We ran r²SCAN+D4 on the sodium copper carbide NaCuC2 in P4/mmm ([100] axis strained uniaxially by +1%) (remark: without LO-TO splitting) and found that its highest optical phonon frequency at Γ is 2004 cm-1. When TaFe2Rh intermetallic in I4/mmm is calculated with r²SCAN, the DOS near EF (about ±0.2 eV) is 0.519 states/eV per atom, the average vF is 4.082 10⁵ m/s, the DOS spin polarization near EF is -56.99 %, the polycrystalline shear modulus in the Voigt-Reuss-Hill approximation is 40.57 GPa, the Young's modulus E in the Hill approximation is 114.2 GPa and the elastic stiffness c11 is 273.7 GPa. We ran RS-DDH on cubic GaN ((110) biaxial strain, ε∥ = +3%, ε⊥ = 0) and found that its calculated lowest direct bandgap is 2.415 eV. When unstrained GaN (zincblende, F-43m) is measured, the band gap is 3.3 eV (0 K, direct). When Al2B3N5 in R3m (at 5 GPa) is calculated with GGA-PBEsol, the atomic volume is 7.5 Å3/atom. When CsRbSn2O3 in R-3m (-2.4% biaxial strain in the (10-10) plane, other dimensions held) is calculated with r²SCAN (remark: without LO-TO splitting), the highest optical phonon frequency at Γ is 714 cm-1. When BrCl2HRb4 in P2/m ([100] axis strained uniaxially by +1%) is calculated with PET-OMAD-S (machine-learned potential), the strain energy is 0.149 meV atom⁻¹ and the uniaxial stress (tension positive) is 0.141 GPa. When CaPdCu4 intermetallic in F-43m is calculated with GGA-PBEsol, the atomic volume is 14.1 Å3/atom. We ran DFT-LDA on the tin zinc oxide SnZnO2 in I4_1/amd (remark: doubtful: it includes the strain energy of another functional's geometry) and found that its enthalpy of formation is -1.20 eV/atom. When Au4AgIn intermetallic in C2/m is calculated with GGA-PBEsol, the bulk elastic modulus is 143 GPa. We ran r²SCAN on AgGaGeSe4 in I-4 ([100] axis strained uniaxially by -1.2%) (remark: without LO-TO splitting) and found that its highest optical phonon frequency at Γ is 276 cm-1. We ran r²SCAN on CNS2Y4 in P2/m and found that its λep is 0.277 and its conduction-electron mean free path at 300 K is 10.96 nm. When AsErOZn in R-3m is calculated with SevenNet-0 (machine-learned potential), the lowest zone-centre optic mode frequency (negative when imaginary) is 50.98 cm-1.